Q: What does r²SCAN give for interstitial F at the 90° Shockley partial in Si (Fd-3m) (Burgers vector 1/6⟨112⟩, line along ⟨110⟩, glide plane (111), core structure: glide set, with the double-period reconstruction, one defect per 15.4 Å of line) (remark: this method missed its lab check)?
A: The defect–dislocation binding energy at E_F = E_V + 0.07 eV, positive for attraction is 0.85 eV and the defect–dislocation binding energy at E_F = E_V + 0.59 eV, positive for attraction is 1.12 eV.